| crystal | symmetry | case | method | vacuum work function [eV] |
|---|---|---|---|---|
| LaY5S6 | C2/m | (10-1) surface, ending in LaY5S6 over LaY5S6 | r2SCAN meta-GGA | 2.2 |